{"formula": "NaCl-type SrS", "case": "at 3 GPa", "xc": "GGA-PBE", "theoretical band gap E_g [eV]": 2.32, "measured": "SrS (face-centred cubic, Fm-3m) at ambient pressure: band gap = 4.3 eV"}